Computed values

BGa₂P₃ [#156], (11-20) face, 5.4 Å film | PET-OMat-S (machine-learned potential) | surface energy 0.65 J/m2
Ti3CN2 [P4/nmm], (001) surface, 12.7 Å film | BEEF-vdW (remark: doubtful: it includes the strain energy of another functional's geometry) | surface energy 1.76 J/m2
AgCoZr₄ [#124], (101) face, 8.3 Å film | MACE-MPA-0 (machine-learned potential) | surface energy 1.51 J/m2
Nb3W [R-3m], (0001) surface, 5.6 Å film | PET-MAD-S 1.6 (machine-learned potential) | surface energy 2.93 J/m2
O₄Ra₂Zr [#139], (100) face, 10.5 Å film | r2SCAN meta-GGA | surface energy 0.97 J/m2
NbO₄V [#60], (010) face, 11.5 Å film | WC (remark: doubtful: it includes the strain energy of another functional's geometry) | surface energy 1.59 J/m2
Ag₂Al₂Cu₃ [#12], (001) face, 13.8 Å film | vdW-DF2 (remark: doubtful: it includes the strain energy of another functional's geometry) | surface energy 0.58 J/m2
Fe₅ScTa₄ [#123], (110) face, 4.3 Å film | GGA-PBEsol | surface energy 2.38 J/m2
Zr6GeSb2 [P-62m], (10-10) surface, 19.5 Å film | PET-OMAD-S (machine-learned potential) | surface energy 1.53 J/m2
Fe₅Si [#164], (11-20) face, 5.9 Å film | GGA-PBEsol | surface energy 2.74 J/m2
ordered In₀.₇₅Ga₀.₂₅P₀.₂₅Sb₀.₇₅ [#8], (010) face, 4.4 Å film | r2SCAN meta-GGA | surface energy 0.40 J/m2
alpha-lithium oxide, (311) face, 9.7 Å film | MACE-MPA-0 (machine-learned potential) | surface energy 1.37 J/m2
Ba₅S₆Sn [#12], (010) face, 19.9 Å film | r2SCAN+SOC (remark: doubtful: it includes the strain energy of another functional's geometry) | surface energy 0.62 J/m2
AsRhV [#62], (100) face, 6.0 Å film | r2SCAN meta-GGA (remark: doubtful: this method may have relaxed the cell to another structure than the given one) | surface energy 1.37 J/m2
Ni₃Pt₂ [#139], (110) face, 3.8 Å film | HSEsol (remark: doubtful: it includes the strain energy of another functional's geometry) | surface energy 2.15 J/m2
AsSeY [#62], (010) face, 5.8 Å film | vdW-DF (remark: doubtful: it includes the strain energy of another functional's geometry) | surface energy 1.15 J/m2
Mg₄NiRh [#97], (100) face, 6.2 Å film | TM (remark: doubtful: it includes the strain energy of another functional's geometry) | surface energy 1.64 J/m2
Bi₃Se₂Te₂ [#12], (001) face, 14.8 Å film | r2SCAN meta-GGA | surface energy 0.16 J/m2
AlZn [#129], (100) face, 12.7 Å film | r2SCAN meta-GGA | surface energy 0.95 J/m2
ordered InP₀.₆As₀.₄ [#166], (11-20) face, 7.8 Å film | r2SCAN+D4 (remark: doubtful: it includes the strain energy of another functional's geometry) | surface energy 0.74 J/m2
AlCdSSb [#160], (11-20) face, 10.6 Å film | r2SCAN meta-GGA | surface energy 0.48 J/m2
Mg6RhAg [I4/mmm], (100) surface, 11.4 Å film | rev-vdW-DF2 (remark: doubtful: it includes the strain energy of another functional's geometry) | surface energy 0.98 J/m2
As₂CuPdSr₂ [#187], (11-20) face, 6.3 Å film | HSEsol (remark: doubtful: it includes the strain energy of another functional's geometry) | surface energy 1.07 J/m2
MgLu2TiO6 [P21/c], (010) surface, 11.1 Å film | GGA-PBEsol | surface energy 1.38 J/m2